Calculated properties

[HISS] GaN (gallium(III) nitride), Mg_Ga-v_N pair, total spin moment of 0 μB in the +2 charge state and 1 μB in the +1 charge state (remark: one charge is never the lowest (negative U); such values missed their lab check): emission width at 0 K (electron capture at charge +2) = 0.43 eV
[HSE06] 4H-carborundum, complex of a Cl-on-C substitution and a vanadium-on-Si substitution, on the quasi-cubic site of C and the quasi-cubic site of Si, net spin 1 μB at charge +3 and 2 μB at charge +2 (remark: such values missed their lab check): emission width at 0 K (electron capture at charge +3) = 0.39 eV
[HSE06] HfZrO4 (hafnium zirconate) (space group Pc, #7), Si_Hf-v_O pair, O site, 2 Hf + 1 Zr neighbours at a mean 2.11 Å, net moment 1 μB at charge +1 and 0 μB at charge 0, metastable form at charge +1 (remark: it has rearranged away from the named sites; one charge is never the lowest (negative U); the host also self-traps holes; such values missed their lab check): emission width at 0 K (hole capture at charge 0) = 0.55 eV
[r2SCAN] AlN (aluminium nitride), Re_Al center, net magnetization 0 μB (q = 0), 1 μB (q = -1), metastable geometry for q = -1 (remark: such values missed their lab check): emission width at 0 K (hole capture at charge -1) = 0.52 eV
[r2SCAN] Si (elemental silicon), Ga_Si-Ni_i pair, total spin moment of 1 μB in the 0 charge state and 0 μB in the -1 charge state (remark: such values missed their lab check): emission width at 0 K (electron capture at charge 0) = 0.08 eV, emission width at 0 K (hole capture at charge -1) = 0.07 eV
[HSE06] monoclinic HfO2 (space group P21/c), Nb on Hf's site next to Si on Hf's site, net spin 0 μB at charge +1 and 1 μB at charge 0 (remark: the host also self-traps holes; such values missed their lab check): emission width at 0 K (hole capture at charge 0) = 0.56 eV
[DD-r²SCAN] cubic Y2O3 (space group Ia-3), Al on Y's site, on the Y site with 6 O neighbours at a mean 2.28 Å, net spin 0 μB at charge 0 and 1 μB at charge -1 (remark: the host also self-traps holes; such values missed their lab check): emission width at 0 K (hole capture at charge -1) = 0.57 eV